## tetragonal Zr3SnO8 (zirconium tin oxide) (space group I-42m), neutral V_O, 8i site at (0.24, 0.24, 0.4), O-rich conditions
r²SCAN results
remark: Another defect let the crystal relax to a form that is 2 meV per atom lower, so the crystal is unstable at 0 K
formation energy: 3.63 eV

## monoclinic AgAs3O8 (space group C2/m), (001) face, half a plane of Ag termination above O
r²SCAN results
outer atoms move out from slab middle (Ag): -0.28 Å

## orthorhombic Ba2VN3 (barium vanadium nitride) (space group Cmce), Si_V
r²SCAN with HSE06 band edges results
remark: further charges may be stable
unpaired electrons (charge 0): 1
unpaired electrons (charge -1): 0.00

## cubic Rb2LiDyBr6 (rubidium lithium dysprosium bromide) (space group Fm-3m), (100) face, half a plane of Rb2Br2 termination above LiDyBr4
r²SCAN+rVV10 results
surface energy: 0.27 J/m2

## monoclinic LaBi3Se6 (lanthanum bismuth selenide) (space group P2_1/m), Mg_La
r²SCAN+rVV10 with HSE06 band edges results
transition level above valence band (+1/-1): 0.32 eV
transition level below conduction band (+1/-1): 1.25 eV

## GaN (gallium nitride), Ca_Ga–Ca_Ga pair
HSE06 results
remark: the host may rearrange around Ca_Ga–Ca_Ga(+1)
binding energy (positive if they attract) (Ca_Ga(0) + Ca_Ga(+1) → Ca_Ga–Ca_Ga(+1)): 0.71 eV

## orthorhombic Y4GeO8 (space group Pnma), Ce_Y, on the 4c site with fractional coordinates (0.02, 0.25, 0.03)
HSE06 results
transition level above valence band (+1/0): 3.07 eV
transition level below conduction band (+1/0): 1.93 eV

## scheelite LuNbO4 (space group I41/a), interstitial Nb
HSE06 results
transition level above valence band (+5/+4): 2.98 eV
transition level below conduction band (+5/+4): 2.37 eV
transition level above valence band (+4/+3): 3.14 eV
transition level below conduction band (+4/+3): 2.21 eV
transition level above valence band (+3/+2): 3.21 eV
transition level below conduction band (+3/+2): 2.14 eV

## Mg3NF3 (space group Pm-3m), (100) surface, ending in MgF2 over Mg2NF, from the bulk band edges
r²SCAN results
electron affinity: 0.05 eV

## double perovskite Ba2MnWO6 (space group Fm-3m), (110) surface, ending in 2 O over Ba2MnWO2, from the bulk band edges
r²SCAN+U results
electron affinity: 2.76 eV

## Ag2NiGaF7 weberite, (110) face, half a plane of F termination above F and F
r²SCAN+U results
mean surface energy: 0.66 J/m²
filled surface states above valence top: 0.43 eV
mean tensile surface stress averaged over directions: 0.9 N/m

## rhombohedral MgGa2Se2S2 (space group R-3m), H_i
HSE06 results
transition level above valence band (+1/-1): 2.02 eV
transition level below conduction band (+1/-1): 0.36 eV

## orthorhombic SrMg2Au intermetallic (space group Cmcm), (100) face, SrMg2Au termination above SrMg2Au
r²SCAN results
work function: 3.13 eV

## cubic Sc2O3, Zr_Sc–V_Sc pair
r²SCAN results
binding energy (positive if they attract) (Zr_Sc(+1) + v_Sc(-3) → Zr_Sc–v_Sc(-2)): 0.97 eV

## orthorhombic PrNiGe2 (praseodymium nickel germanide) (space group Cmcm), (010) face, Ge termination above Pr
r²SCAN results
outer atoms move out from slab middle (Ge): -0.15 Å

## CdSO4 (space group Cmcm), (112) surface, ending in O over O and O
r²SCAN results
outer atoms move out from slab middle (O): 0.14 Å

## monoclinic MgGeI4 (space group C2/m)
r²SCAN+rVV10 results
nearest neighbours (Mg–I): 2.93 Å
nearest neighbours (Ge–I): 2.99 Å

## monoclinic K2MnP2S6 (space group P2_1/c), (010) face, K termination above S, from the bulk band edges
HSE06 results
electron affinity: 1.69 eV

## PbTe (space group I4/mmm)
HSE06 results
calculated layer band gap: 1.68 eV

## tetragonal Pt8In2As (platinum indium arsenide) (space group P4/mmm), (101) face, Pt termination above Pt and, on the other side, Pt termination above In
r²SCAN results
mean surface energy: 1.68 J/m²
mean tensile surface stress averaged over directions: 1.4 N/m

## orthorhombic Y3Cu4Sn4 intermetallic (space group Immm), (001) face, YSn2 termination above Y
r²SCAN results
work function: 4.42 eV

## monoclinic HfSe2S (space group P2_1/m), (10-1) face, S termination above 2 Se, from the bulk band edges
r²SCAN+rVV10 results
electron affinity: 4.87 eV

## orthorhombic BaLaSi2 (barium lanthanum silicide) (space group Cmcm), (010) face, Ba termination above 2 Si
r²SCAN results
surface energy: 0.49 J/m2

## monoclinic AlNbO4 (space group C2/m), interstitial Nb
HSE06 results
transition level above valence band (+2/+1): 3.70 eV
transition level below conduction band (+2/+1): 0.97 eV
transition level above valence band (+1/0): 4.11 eV
transition level below conduction band (+1/0): 0.56 eV